optB88-vdW//rev-vdW-DF2 gives the reaction Rh(cod)(Cp)* → Rh(Cp)* + cod* on Rh(211) precovered with 7.9 O per nm² (1.78 nm² cell, cod: 1,5-cyclooctadiene) (remark: the same calculation in rev-vdW-DF2 missed its lab check on clean surfaces' barriers; the surface itself rearranges; the layer rearranges into a higher form than its reference, and a lower one may exist; an adsorbate's ring lies on the surface, and has nearly left its metal; DFT didn't follow the whole path) an activation energy from the adsorbed reactant of 0.67 eV.
ωB97M-V//r²SCAN+rVV10 gives trisilylamine adsorbed on bare β-Si3N4(0001) (coverage 0.67 per nm², reacted: split into Si3NH6 (on N and Si) and 3 × H (on Si), 3 Si-H bonds opened) (remark: not checked against measurements; the surface is metastable, as it has a lower form; other products may be lower) a reactive adsorption energy from the gas (negative if exothermic) of -8.51 eV.
r²SCAN+rVV10 predicts that the band of the Si-H stretch of SiH bonded to three Si (6 modes per cell) at the reacting site before the step Si-H* + Ru(EtCp)(dmpd) → Si-Ru(EtCp)* + Hdmpd (dmpd = 2,4-dimethylpentadienyl) on Si(100)-(2×1):H with one H bonded to each Si of every dimer (1.2 nm² cell) has a ν̃_harm of the band's lowest-wavenumber component of 2151 cm⁻¹, a harmonic wave number of the uppermost mode in the band of 2163 cm⁻¹, a harmonic wavenumber for polarization perpendicular to the surface of 2163 cm⁻¹ and a harmonic frequency ω as probed by a surface-parallel IR field of 2153 cm⁻¹.
HSE06 predicts that a substitutional Ni impurity at the Ga site (NiGa) in alpha-Ga<sub>2</sub>O<sub>3</sub> (charge -1, 2 unpaired electrons) has a d_Ni–O (3 nearest O) of 2.01 Å, a Ni–O stretching force constant for the 3 nearest O neighbors of 4.6 eV/Å², a d(Ni–O) for the 4th–6th nearest O atoms of 2.10 Å and a radial spring constant between nickel and the 4th to 6th closest oxygen atoms of 2.2 eV/Å².
r2SCAN gives an O atom (bonded to 3 Ga; 3.35 Å from the defect) at an O vacancy (charge 0; the missing O was bonded to 2 Ga and 1 Zn; nearest metals Ga at 1.6 Å, Ga at 1.7 Å, Zn at 2.6 Å, Ga at 3.0 Å and Ga at 3.3 Å) in a-Ga-Zn-O (cation ratio Ga:Zn = 5:1) (remark: not checked against measurements; a learned potential made the glass; with the core hole its sign may differ) an initial-state chemical shift of the O 1s binding energy from its mean in the defect-free film of 0.17 eV and an initial-state O 1s core-level binding energy shift relative to the same atom in the defect-free structure of -0.04 eV.
r²SCAN on r²SCAN+rVV10 geometries predicts that a free-standing brookite TiO<sub>2</sub>(111) slab with 4 cation layers (indexed on a 9.2 × 5.4 × 5.1 Å cell, with 4 H2O taken up on each face per 74 Å² cell) (remark: not checked against measurements; sensitive to the arrangement of H) has a magnitude of the vacuum-level offset between the two faces of 0.00 eV.
RPBE on rescaled PBEsol geometries gives a cubic W(211) slab (Im-3m) (unreconstructed) (remark: not checked against measurements) a work function of 4.19 eV. Experimentally, the (211) surface of W (Im-3m) has a work function of 4.5 eV ((211) face, photoelectric).
ωB97X-D3(BJ) predicts that gaseous Cu(acac)(C2Me2) (name: (acetylacetonato)(2-butyne)copper) has a Cu partial atomic charge (Hirshfeld) of 0.43 e, a Hirshfeld partial charge on the acetylacetonate (acac) group of -0.43 e and a Hirshfeld charge on the 2-butyne ligand of 0.01 e.
r²SCAN on r²SCAN+rVV10 geometries predicts that intact adsorbed HNEt2 on amorphous HfO<sub>2</sub> with a surface OH density of 6.7 nm⁻² (coverage 0.84 per nm²) (remark: one small patch, and a learned potential made the glass) has an adsorption-induced vacuum level shift ΔE<sub>vac</sub> (relative to the surface without adsorbate) of -0.40 eV.
HSE06 gives the F-Be pair (F<sub>i</sub>–Be<sub>Ga</sub>) in GaN (charge -1, spin 1/2, about Cs symmetry, nucleus: Ga with 4 N at 1.92 to 1.96 Å, 1.92 Å from the atom with the most spin, mean of 2 alike) a ⁶⁹Ga quadrupolar coupling constant C<sub>Q</sub> of 20.4 MHz, an electric field gradient asymmetry parameter of 0.84, a Voronoi spin population of the atom of -0.005 electrons, a s-projected spin magnetization within the atom's PAW sphere of -0.003 electrons, an integrated p spin density inside the atomic PAW sphere of -0.006 electrons and a d-orbital spin population in the atom's PAW sphere of 0.003 electrons.
transition-state theory on rev-vdW-DF2//r²SCAN+rVV10 predicts that the etch step (*O)SiF3 + HCl(g) → *OH + SiClF3(g) (HCl breaking the last Si-O back bond; once the site has reacted with 2 HF; the site also has a dative bond to *NH2) on amorphous Si2N2O with 1.7 NH2, 3.4 OH and 3.4 NH per nm² (at the Si that starts bonded to F at 1.64, F at 1.64, F at 1.67, N at 1.75 and O at 1.77 Å, whose 1.77 Å bond breaks, 1.18 nm² cell) (remark: r2SCAN+rVV10 missed its lab check on barriers; a higher saddle may lie on the way; a proton is already shared or passed in the adsorbed state; its edge-sharing tetrahedra may be unusually reactive; one patch of a glass that a learned potential made; one site of one small amorphous model; other bonds change too; the reference surface relaxed to a lower form; the surface is metastable, as it has a lower form) has a log base 10 of the per-second reaction rate constant of the adsorbed species at 25 °C of -30.7, a log base 10 of the per-second reaction rate constant of the adsorbed species at 250 °C of -11.8 and a log base 10 of the per-second reaction rate constant of the adsorbed species at 600 °C of -1.7.
HSE06 on r²SCAN+rVV10 geometries predicts that wurtzite ZnO containing 8.33 at.% calcium relative to total cations ((0001) film at 0% biaxial strain, one quasi-random Zn44Ca4O48 cell, uniform polarization reversal through the layered hexagonal structure) has a calculated band gap (at the transition state) of 3.09 eV.
RPBE//r²SCAN+rVV10 predicts that the reaction Zr(hfac)4* → Zr vacancy + Zr(hfac)4(g) at a top Zr atom (originally bonded to 6 F) on a-ZrF<sub>4</sub> (1.39 nm² cell) (remark: not checked against measurements; a state may be metastable; crowded by its periodic images; one site of one small amorphous model) has a desorption energy of the volatile etch product of -2.99 eV.
r2SCAN predicts that GB diffusion of Cl in fcc Cu, Σ9 (114)[1-10] symmetric tilt boundary (remark: this method missed its lab check) has an energy of substitutional Cl relative to the lowest-energy Cl configuration there of 0.00 eV, an excess energy of the Cl_Cu–V_Cu defect complex over the most favorable Cl state there of 0.23 eV and an energy of the Cl interstitial/interstitialcy relative to the lowest-energy Cl configuration there of 0.69 eV.
HSE06 at r²SCAN's lattice gives N on O's site in alpha-SnO (P4/nmm) (charge -1, S4 but nearly D2d symmetry) an average distance between the defect N atom and 4 neighboring Sn atoms of 2.165 Å.
LC-ωPBE-D3(BJ)/SMD//B3LYP-D4 predicts that the process HCl + Sn(OH)(CH<sub>3</sub>)<sub>2</sub>(OSn(OH)<sub>2</sub>(CH<sub>3</sub>)) → SnCl(OH)(CH<sub>3</sub>)<sub>2</sub> + Sn(OH)<sub>3</sub>(CH<sub>3</sub>) in the aqueous phase (undissociated molecules at 1 mol/L in pure water, no explicit solvent) (remark: checked against only a few measurements) has a ΔG at 25 °C of -75.3 kJ/mol.
HISS predicts that Ag on Si's site in α-quartz SiO2 (P3221) (net spin 1 μB at charge 0 and 0 μB at charge -1) (remark: a lower electronic state was found; one vibration describes it poorly; such values missed their lab check) has a HR factor, q = 0, starting at the q = -1 geometry of 65, an effective phonon energy at charge 0, 0/-1 configuration coordinate of 17 meV, a HR factor, q = -1, starting at the q = 0 geometry of 85, an effective phonon energy at charge -1, 0/-1 configuration coordinate of 21 meV, a PL FWHM (0 K, electron capture, initial charge 0) of 0.51 eV and a full width at half maximum of the emission band at 0 K for hole capture at charge -1 of 0.50 eV.
HISS gives interstitial O near the interface of Al2O3 on Ga-terminated GaAs(001) (8.1 Å into the GaAs from interface 2, the lower cation-terminated (001) face of GaAs against Al2O3, bonded to 1 As + 1 Ga at charge 0, bonded to 4 Ga at charge -2) (remark: one site in one model; a metastable level in HSE06; the same calculation in HSE06 missed its lab check) a trap energy E<sub>T</sub> − E<sub>V</sub> for the -1/-2 transition, with respect to the GaAs valence band of 0.32 eV.
LAK on r²SCAN geometries gives an O atom (bonded to 3 In and 1 Ga at 1.88 to 2.61 Å) in amorphous phase of In-Ga-Zn-O with 4:1:1 cation stoichiometry (defect-free, quenched sample 6) (remark: such values missed their lab check; a learned potential made the glass; the sign means little, as η is near 1) a ¹⁷O quadrupolar coupling constant C_Q of 1.82 MHz.
DD-r²SCAN predicts that vacancy-mediated F diffusion on the O sublattice in zircon-type ZrSiO<sub>4</sub> (path: the lowest for long-range travel, charge +1) (remark: not checked against measurements) has an E<sub>mig</sub> of 4.44 eV.
r²SCAN molecular dynamics predicts that the recoil ejection of SiO from the surface of 2×1-reconstructed Si<sub>0.5</sub>Ge<sub>0.5</sub>(100) with one H on each dimer atom, modified by adding O at 19.6 per nm² (kick along the outward normal to the group SiO as a whole with ligands that it shared with its neighbours, which has 2 Si-O, 1 Si-Ge and 1 O-Si bonds to the surface and whose Si lies 4.75 Å below the highest atom, 1.22 nm² cell at 0 K, one trajectory after a recoil of 16.37 eV) (remark: may be off, as the trajectory didn't conserve energy well) has a rise in potential energy 6.51 fs into the simulation of 2.83 eV, a rise in potential energy 13.8 fs into the simulation of 6.69 eV, a rise in potential energy 22.59 fs into the simulation of 9.31 eV, a rise in potential energy 36.09 fs into the simulation of 10.55 eV, a rise in potential energy 54.09 fs into the simulation of 11.16 eV and a rise in potential energy 87.09 fs into the simulation of 10.93 eV.
LAK on r²SCAN geometries predicts that an O atom (bonded to 3 In at 2.06 to 2.14 Å) in amorphous phase of In-Ga-Zn-O with 3:2:1 cation stoichiometry (defect-free, quenched sample 5) (remark: such values missed their lab check; a learned potential made the glass; the sign means little, as η is near 1) has a ¹⁷O quadrupolar coupling constant C_Q of -3.30 MHz.
r2SCAN predicts that an H atom (neighbours Ga at 1.54 Å (which has 4 O), In at 2.12 Å (4 O); nearest O at 2.13 and 2.60 Å) at an O vacancy with two H 3.5 and 4.1 Å away (charge 0; as two H on metals; the missing O was bonded to 1 In and 2 Ga; the metals nearest to the vacant site are Ga at 2.0 Å, In at 2.0 Å, Ga at 2.3 Å, In at 3.0 Å and In at 3.5 Å) in a-In-Ga-O (cation ratio In:Ga = 1:2) (remark: such values missed their lab check, which had only other elements; a learned potential made the glass) has a ²H NMR quadrupolar coupling parameter C_Q of 0.084 MHz and a quadrupolar asymmetry parameter η<sub>Q</sub> of 0.18.
HSE06 predicts that an O vacancy with 2 N in place of 2 O beside it near the interface of amorphous Al2O3 on amorphous In3GaZn2O8 (0.4 Å into the amorphous In3GaZn2O8 from interface 1) (remark: one site in one model; a metastable level; the glass itself may hold the carrier; involves a charge at which two N have bonded as N2 or its anion; includes a wider rearrangement of the stack; a broken-symmetry spin state; this method missed its lab check) has a +3/+2 trap level above the valence band edge of amorphous In<sub>3</sub>GaZn<sub>2</sub>O<sub>8</sub> of 1.82 eV.